vdW-DF2 predicts that COS on H-precovered Ru(0001) at one monolayer, H in fcc hollows (coverage 0.99 per nm², intact) (remark: partly dissociated, with a bond stretched by over 18%; at best metastable, as a reacted form is lower in r2SCAN+rVV10) has a shortest C(adsorbate)-Ru(surface) bond length of 2.09 Å.